DFT results

crystal & system & method & remark & isotropic ¹¹⁵In HFCC [MHz] & weakest principal hyperfine coupling to the indium-115 nucleus [MHz] & intermediate-magnitude principal value of the ¹¹⁵In hyperfine tensor [MHz] & principal hyperfine parameter A_ii of ¹¹⁵In (largest in magnitude) [MHz] \\
\hline
amorphous InGaZnO4 of low density (5.53 g/cm³) & In atom (neighbours O at 2.08, 2.12, 2.13, 2.15 and 2.25 Å; nearest metal Zn at 2.95 Å; 6.61 Å from the defect) at an O vacancy holding one H (charge 0; as H on metal; the missing O was bonded to 1 In, 1 Ga and 1 Zn; nearest metals Zn at 1.8 Å, In at 2.4 Å, Ga at 2.8 Å, In at 3.2 Å and Zn at 3.4 Å) & r2SCAN meta-GGA & not checked against measurements; a learned potential made the glass; it may ionize in a larger cell; this method's Ga and In couplings were 30 to 70% too small in two measured radicals; the isotropic part lacks core polarization; this form is never the stable one in HSE06 & 65.0 & 64.7 & 64.9 & 65.2 \\